DFT results

tantalum adatom on a free-standing trigonal-prismatic (2H) WS2 monolayer by HSE06 (remark: the same atoms are lower as another defect; such sites, shapes and spins missed their lab check) → net spin polarization N_↑ − N_↓ in the +2 charge state 3 μB, shortest Ta–S bond length, charge state +2 2.42 angstrom, vertical distance of Ta above the outermost atomic plane, charge +2 1.56 angstrom, Q_B(Ta) at q = +2 1.34 e, net spin polarization N_↑ − N_↓ in the +1 charge state 0.0 μB, shortest Ta–S bond length, charge state +1 2.30 angstrom